Calculated properties

We ran DFT (LDA) on Ga substituting for In in MgZr2In in P4/mmm (1 in 8) (remark: doubtful: it includes the strain energy of another functional's geometry) and found that its substitution energy is -0.14 eV. We ran PET-MAD-S 1.6 (machine-learned potential) on Al substituting for Ga in CaPtPdGa2 in I-4m2 (1 in 10) and found that its substitution energy is -0.14 eV. We ran DFT-PBEsol on the point defect Si(In) (site 2 of 2) in AuAg15In4 in P4/mmm (site fraction 1/8) (remark: doubtful) and found that its substitution energy is 0.86 eV. We ran DFT-r2SCAN on the point defect Be(Mg) in Mg2Cd3STe4 in Cm (site fraction 1/6) and found that its substitution energy is 1.40 eV.